Simulation summary

Crystal	Space group	Theory	Result
zinc titanium nitride	No. 122	HSE06	calculated bandgap energy 2.74 eV
C16H14N2O3	No. 2	r2SCAN + spin-orbit coupling	valence-band spin splitting 0.00 meV; valence-band linear Rashba/Dresselhaus spin-splitting coefficient 0.00 eV Å; SOC-induced conduction-band spin splitting 0.00 meV; conduction-band spin-splitting coefficient α 0.00 eV Å
Co1 Ga3 La8	No. 186	r2SCAN	N(E_F) 0.39 per eV per atom
Pb3SnTe4	Pm-3m	GW (G0W0 from HSE06)	calculated direct band gap 0.48 eV; VBM quasiparticle weight Z 0.77; Z factor at the conduction band edge 0.77